Simulation summary

compound  space group  method  frequency of the lowest Γ-point optical mode (negative values denote imaginary frequencies) [cm^-1]
RbAuS  P-6m2, No. 187  MACE-MPA-0 (machine-learned potential)  60.74
CsRbLi2Te2  P4mm  SevenNet-l3i5 (machine-learned potential)  43.51